First-principles data

crystal & symmetry & case & theory & remark & result \\
\hline
Σ59 (553)[1-10] symmetrical tilt grain boundary in face-centered cubic rhodium & - & - & RPBE & the same calculation in r2SCAN missed its lab check & grain boundary energy 1.167 J/m² \\
Si & - & N_Si–C_Si pair, charge 0, spin 1/2, about C3v symmetry, nucleus: Si with 4 Si at 2.35 to 2.36 Å, 4.03 Å from the atom with the most spin, mean of 3 alike & PBEsol on HSE06 geometries & sensitive to the k-mesh & net spin on the atom (in its Voronoi cell) 0.005 electrons \\
unsupported 4-cation-layer Hf0.5Zr0.5O2 (110) slab cleaved from the tetragonal P42/nmc phase & - & clean symmetry-constrained slab with alternating Hf and Zr planes, indexed to a 3.6 Å × 3.6 Å × 5.2 Å cell & r2SCAN+rVV10 & the same calculation in HSE06 missed its lab check; keeps its phase only while its symmetry is held; the k-mesh can miss a band edge & ionisation energy (from the bulk band edge, mean of both faces) 8.32 eV \\
substrate-free film with 6 layers of cations cut parallel to (001) from a theta-phase Al2O3 crystal (C2/m) & - & clean slab, indexed to a 11.8 × 2.9 × 5.6 Å bulk cell & r2SCAN on r2SCAN+rVV10 geometries & not checked against measurements; it may have no barrier to the lower form; only metastable & surface energy (mean of both faces) 2.5 J/m2; energy relative to the bulk α (corundum, R-3c) phase 499.8 meV per cation; magnitude of the difference between its faces' vacuum levels 0.00 eV \\
amorphous InGaZnO4 with 6.9 OH per nm² & - & C atom (bonded to 2 H, C and S) of intact adsorbed EtSH, coverage 0.86 per nm² & r2SCAN ΔSCF on r2SCAN+rVV10 geometries & its lab check passed, but had no case like this; one small patch, and a learned potential made the glass; the surface is metastable, as it has a lower form & core-level C 1s binding energy (from the vacuum level of the adsorbate-free surface, calibrated to one measured line) 290.79 eV \\
amorphous SiO2 surface bearing 4.1 OH groups per nm² & - & reaction Mo(cht)(CO)3 → Mo(cht)(CO)2* + CO (Mo(cht)(CO)3 = tricarbonyl(cycloheptatriene)molybdenum) at a full inhibitor layer of trimethoxy(propyl)silane (bound by Si(nPr)(OMe)3 + H* → SiC5H13O2* + CH4O; 2.8 per nm²), less one molecule per cell,, 1.45 nm² surface unit cell, gas-phase pressure of 10 Pa & transition-state theory on ωB97M-V//r2SCAN+rVV10 & not checked against measurements; from a constrained structure, not a true saddle; one patch of a glass that a learned potential made; the slab has a lower form; with estimated vibrations & log10 of the net rate per site in s⁻¹, ignoring competing reactions (150 °C) -4.8; log10 of the net rate per site in s⁻¹, ignoring competing reactions (250 °C) -4.1; log10 of the net rate per site in s⁻¹, ignoring competing reactions (350 °C) -3.6 \\
CoSi & No. 198 & Ar_Co & PBEsol + defect scattering theory & not checked against measurements; only the initial slope, as a whole at.% may add far less; may not be converged with the cell's size & residual resistivity in the dilute limit 1420 μΩ cm per at.% \\
aqueous cleavage of the Si-H bond of Si(BH3⁻)(SiH3)(OH)-H (a cluster model of silicon with boron) by F⁻ & - & plus 3 explicit H2O, etchant conc. 1 M, proceeding associatively & LC-ωPBE-D3(BJ)/SMD//B3LYP-D4 & this method missed its lab check; continuum solvation is poor at so high a charge & Gibbs energy barrier at 25 °C (largest rise from the reactants or any minimum reached first) 115.9 kJ/mol; log10 of the Eyring rate per bond in s⁻¹ (25 °C, 1 mol/L of etchant) -7.5 \\
CH2C(O)CHC(C)O(ads) on Ru(10-11) & - & - & rev-vdW-DF2 & - & net Bader charge on the adsorbate -1.63 e; work function change on adsorption (one adsorbate per 0.93 nm²) -0.40 eV; highest harmonic wavenumber of the adsorbate 3095 cm-1 \\
gaseous FeH(CO)4 & - & name: tetracarbonylhydridoiron & ωB97M-V//ωB97X-D3(BJ) & - & Fe 3d share of the orbital emptied by vertical ionization 58 %; C 2p share of the orbital emptied by vertical ionization 18 %; O 2p share of the orbital emptied by vertical ionization 9 %; C 2s share of the orbital emptied by vertical ionization 8 %; share of the orbital emptied by vertical ionization that lies outside the free atoms' occupied shells 5 %; root-mean-square radius of the orbital emptied by vertical ionization 1.4 Å \\
gaseous ZnMeF & - & name: fluoro(methyl)zinc & CCSD(T)//ωB97X-D3(BJ) & not checked against measurements; the ion is at best metastable & anion vertical detachment energy 0.88 eV \\
gaseous Zn(SiMe3)2 & - & name: bis(trimethylsilyl)zinc & binary-encounter-Bethe (BEB) theory on Hartree-Fock orbitals with an ωB97M-V threshold & not checked against measurements & electron-impact ionization rate coefficient (Maxwellian electrons, kT = 2 eV) 1.2e-15 m³/s; electron-impact ionization rate coefficient (Maxwellian electrons, kT = 3 eV) 7.5e-15 m³/s; electron-impact ionization rate coefficient (Maxwellian electrons, kT = 5 eV) 4.2e-14 m³/s; electron-impact ionization rate coefficient (Maxwellian electrons, kT = 10 eV) 2.1e-13 m³/s \\
amorphous In-Ga oxide (In:Ga = 1:1) & - & mean spectrum of 32 random O atoms, defect-free, 1 eV broadening, energy scale calibrated to ZnO's measured peak & r2SCAN with half a core hole & not checked against measurements; a learned potential made the glass & peak cross-section of the O K-edge absorption (1st of 2 peaks) 0.89 Mb; peak cross-section of the O K-edge absorption (2nd of 2 peaks) 0.93 Mb \\
gas-phase dissociation c-C5F8 → C5F7 (SMILES F[C]1C(F)=C(F)C(F)(F)C1(F)F) + F & - & parent molecule: octafluorocyclopentene & r2SCAN-D4//ωB97X-D3(BJ) & not checked against measurements & bond dissociation energy at 0 K 4.34 eV \\
a-SiCN:H (39 at.% H, Si36N22C28H54) & - & reaction Si-H + H2O → Si-OH + H2 of one molecule with one Si-H bond, at one 1.49 Å bond picked for a low transition state, with the attacked Si bonded to 1 H, 2 N and 1 C, and the leaving H to 1 Si, at the transition state & r2SCAN+rVV10 & the glass is a bond-switching model; other bonds change too & distance from the attacked Si to the leaving H 2.54 Å; distance from the attacked Si to the molecule's O 2.69 Å; distance from the molecule's O to the transferred H 2.13 Å; distance from the leaving H to the transferred H 0.76 Å \\
cyclo[C(CH2CH3)CH2CH2CH2CH]* to cyclo[C(CH2CH3)CH2CH2CHCH]* + H* over Ni-terminated δ-Ni2Si(100) (axes b < a < c) & - & - & harmonic transition-state theory on rev-vdW-DF2 & this method missed its lab check on barriers & log10 of the forward rate constant in s⁻¹ (200 °C) 5.6; log10 of the forward rate constant in s⁻¹ (300 °C) 6.9; log10 of the forward rate constant in s⁻¹ (400 °C) 7.9; log10 of the backward rate constant in s⁻¹ (300 °C, per site at unit coverages) 8.4; log10 of the reaction probability per collision from the gas (300 °C) 0.0 \\
orthorhombic (Pca2_1) HfO2(001) ferroelectric capacitor with Re(0001) electrodes at zero bias & - & 8 cation planes thick, hcp Re strained to fit the film, abrupt single-domain model, polarization counted from cubic fluorite, at the interface that the polarization points away from & r2SCAN+rVV10 & not checked against measurements; the electrode is strained by up to 5.3% & distance from the film's outermost cations to the electrode's first plane 2.80 Å; buckling of the electrode's first plane 0.12 Å; Bader charge of the nearer half of the electrode 3.05 e/nm²; mean Bader charge of the film's outermost O -1.21 e; greatest height of the film's O beyond its outermost cations 1.37 Å \\
amorphous phase of In-Ga-Zn-O with 5:1:6 cation stoichiometry & - & O atom (neighbours Zn at 1.91 Å (which has 4 O), Zn at 1.98 Å (4 O), In at 2.10 Å (4 O); 1.74 Å from the defect) at an O vacancy (charge +2; the missing O was bonded to 2 In and 2 Zn; nearest metals In at 2.2 Å, Zn at 2.2 Å, Zn at 2.2 Å, In at 2.3 Å and Zn at 3.6 Å) & DFT (r2SCAN) & such values missed their lab check; a learned potential made the glass; includes a lasting rearrangement of the glass & quadrupole coupling C_Q of ¹⁷O 4.99 MHz; field-gradient asymmetry η 0.51 \\
amorphous Ga2O3 & - & O atom (bonded to 3 Ga; 1.67 Å from the defect) at interstitial H (charge -1; as a hydroxyl; nearest metals Ga at 2.4 Å, Ga at 2.7 Å, Ga at 2.8 Å, Ga at 2.9 Å and Ga at 3.1 Å) & DFT (r2SCAN) & not checked against measurements; a learned potential made the glass; metals trap two of the electrons, and in HSE06 such forms are almost never as stable as charge +1; without the cell's charged background, about 0.2 eV higher per unit of positive charge; with the core hole its sign may differ & initial-state O 1s binding-energy shift (relative to its element's mean in the defect-free film) 0.09 eV; initial-state O 1s binding-energy shift (relative to the same atom without the defect) 0.22 eV \\
a-HfO2 surface, F surface density 6.7 nm⁻² & - & reaction Hf(C2H5)2* + F* + Zn(C2H5)2(g) → Hf(C2H5)3* + ZnF(C2H5)(g) at a top Hf atom (originally bonded to 5 F and 1 O), lateral cell area of 1.19 nm² & ωB97M-V//r2SCAN+rVV10 & not checked against measurements; a state may be metastable; one patch of a glass that a learned potential made; the surface is metastable, as it has a lower form & reaction energy of the ligand's uptake 1.51 eV \\
amorphous phase of In-Ga-Zn-O with 1:1:2 cation stoichiometry & - & O atom (bonded to 1 In and 2 Ga; 2.93 Å from the defect) at an O vacancy (charge +2; the missing O was bonded to 1 Ga and 2 Zn; nearest metals Zn at 2.4 Å, Zn at 2.5 Å, Ga at 3.0 Å, Zn at 3.6 Å and Zn at 3.6 Å) & HSE06 on r2SCAN geometries & such values missed their lab check; a learned potential made the glass & quadrupole coupling C_Q of ¹⁷O 4.79 MHz \\
interstitial B at the coincidence interface of tetragonal MoSi2(110) with Ti-terminated TiN(111) & - & one solute atom per 0.71 nm², matched at 4:9 surface cells, rotated by 0.1°, TiN strained by 0.9% and 0.6% & RPBE & not checked against measurements; an idealized interface, with no sites tried inside the TiN & segregation energy from an interstitial site in bulk MoSi2 (negative if bound) (most stable site) -1.79 eV \\
fluorosilicate glass (SiOF) with 7% F (modelled as Si36F8O68) & - & reaction Si-F + HF → Si-F + HF of one molecule with one Si-F bond, at one 1.58 Å bond picked as typical, with the attacked Si bonded to F at 1.58, O at 1.60, O at 1.61 and O at 1.61 Å, and the leaving F to 1 Si & rev-vdW-DF2 on r2SCAN+rVV10 geometries & barely checked against measurements; the glass is a bond-switching model; probably about 0.2 eV too low, to judge by coupled cluster on molecules & transition-state energy (relative to the free gas and the empty glass) 1.15 eV; activation barrier (from the molecule's lowest state beside the bond) 1.50 eV \\
CoCp2 adsorbed on bare NiSi(010), in the setting Pnma, whose b is the shortest axis & - & intact molecule, surface coverage 0.89 nm^-2 & r2SCAN+rVV10 & partly dissociated, with a bond stretched by over 18%; the thin slab distorts; the surface is metastable, as it has a lower form & deformation energy of the surface 0.24 eV; deformation energy of the adsorbate 2.63 eV; interaction energy of the deformed adsorbate and surface -4.61 eV; nonlocal dispersion term of the adsorption energy -0.55 eV \\
TiSi2 & No. 70 & Ag_Si, rich conditions defined by equilibrium with the elemental solids or by vacancy formation energies falling to zero, other intermetallic or compound phases disregarded & optB86b-vdW on r2SCAN geometries & not checked against measurements & solution energy (Ti-rich, Ag from bulk Ag) 1.41 eV; solution energy (Si-rich, Ag from bulk Ag) 2.23 eV \\
amorphous phase of In-Ga-Zn-O with 3:1:2 cation stoichiometry & - & In atom (bonded to 4 O; 2.67 Å from the defect) at interstitial H (charge -1; as a hydroxyl; nearest metals Zn at 2.4 Å, Zn at 2.4 Å, Zn at 2.6 Å, In at 2.6 Å and In at 2.7 Å) & HSE06 on r2SCAN geometries & such values missed their lab check, which had only other elements; a learned potential made the glass; it may ionize in a larger cell; metals trap two of the electrons, and in HSE06 such forms are almost never as stable as charge +1 & quadrupole coupling C_Q of ¹¹⁵In -304 MHz \\
antipolar o-Hf0.5Zr0.5O2 (Pbca) with Ge substituted at 6.25% of the cation sites & - & cell and ions relaxed to zero stress, single Hf15Zr15Ge2O64 SQS cell & DFT (PBEsol) & not checked against measurements & shortest edge of the pseudocubic cell 5.000 Å; middle edge of the pseudocubic cell 5.046 Å; longest edge of the pseudocubic cell 5.204 Å \\
gas-phase ion-pair formation e⁻ + APTES → Si(OEt)3⁻ + NH2CH2CH2CH2⁺ (rearranged) + e⁻ & - & parent molecule: (3-aminopropyl)triethoxysilane & PBE0-D3(BJ)//ωB97X-D3(BJ) & not checked against measurements & thermochemical threshold energy at 0 K 8.29 eV \\
(10-14) surface of MnCl2 & - & reaction Mn(PMe3)2* + 2 Cl* → Mn vacancy + MnCl2(PMe3)2(g) at a top Mn atom (originally bonded to 5 Cl), lateral cell area of 1.58 nm² & rev-vdW-DF2//r2SCAN+rVV10 & not checked against measurements; a state may be metastable & desorption energy of the etch product 2.04 eV \\
S_Zr in free-standing monolayer 1T-ZrS2 & - & - & r2SCAN+rVV10 + SOC & one charge is never the lowest in HSE06 (negative U); such values missed their lab check & transition level above valence band (-1/-2) 1.43 eV; transition level below conduction band (-1/-2) 0.06 eV; transition level relative to the vacuum level (-1/-2) -5.33 eV \\
La,Si-codoped polar orthorhombic (Pca2_1) ZrO2 with La on 6.25% and Si on 3.12% of the cation sites and compensating vacancies on 1.56% of the O sites & - & cell and ions relaxed to zero stress, single Zr29La2SiO63 SQS cell & r2SCAN+rVV10 & - & density 5.940 g/cm³; effective polar phonon frequency 262 cm-1 \\
isolated neutral P–Y diatomic system & - & lowest-energy state found, with respect to the isolated atoms & scalar-relativistic MP2 & not checked against measurements & interaction energy (0.25 Å apart) 6621.4 eV; interaction energy (0.3 Å apart) 4315.3 eV; interaction energy (0.35 Å apart) 2975.2 eV; interaction energy (0.4 Å apart) 2147.7 eV; interaction energy (0.45 Å apart) 1578.9 eV; interaction energy (0.5 Å apart) 1155.4 eV \\